Calculations on AlInS3 monolayer, α-In2Se3 structure, sulfur-aluminum-sulfur-indium-sulfur from the bottom (relaxation started from the polar configuration with the tetrahedral metal site below the octahedral one) with r2SCAN+rVV10 (remark: not checked against measurements; another form is lower than the polar one) yield a shortest Al-S bond distance (Al coordination number 4) of 2.16 Å, a max. Al-S distance (Al CN = 4) of 2.35 Å, a shortest In-S bond distance (In coordination number 6) of 2.50 Å and a max. In-S distance (In CN = 6) of 2.74 Å.